With r2SCAN, we obtain for B on P's site in zinc-blende AlP (F-43m) a Q_Bader(B), q = +1 of -1.68 e.

With r2SCAN, we obtain for B on Se's site in MgZn7Se8 (F-43m) (an ordered alloy, on the 16e site with 4 Zn neighbours at a mean 2.47 Å) (remark: this charge state isn't settled) a Q_Bader(B), q = -1 of -0.64 e.